Q: What does DSH give for Zr3S4Se2 (P31m, #157)?
A: The theoretical band gap is 1.75 eV.

Q: What does N12-SX give for Mg3Zn3S2Te3Se (Cm) (-2% uniaxial strain along [010])?
A: The theoretical band gap is 2.46 eV.

Task: estimate the HSE12s result for LaHfGe (Fmmm, #69).
Answer: theoretical band gap 0.00 eV

Task: estimate the LDA (VWN) result for SnGe3Si6 (I-4m2, #119).
Answer: theoretical band gap 0.22 eV